compound & space group & system & method & remark & result \\
\hline
Te3Se8IO3 & P1 & middle pair & DFT-PBEsol & doubtful: the reference from which the result counts may be unsound & pair association energy (negative favors association) -0.822 eV \\
VWPt6 & P-6m2 & Zn_Pt (site 2 of 2), 1/18 substitution & DFT-r2SCAN & - & lattice constant a 5.497 Å; unit-cell parameter c 4.579 Å; ⟨d⟩ from the doped site to its 12 NNs 2.765 Å; relative change in volume per atom 0.235 % \\
Rh3Pt5 & C2 & neutral Vac_Pt (next to 6 Pt and 6 Rh), 32-atom host supercell, Pt-rich regime & r2SCAN+SOC & doubtful: it includes the strain energy of another functional's geometry & ΔEf 1.14 eV \\
Sc5Co4Pd & P4/mmm & - & DFT-r2SCAN & - & volume 15.5 Å³/atom \\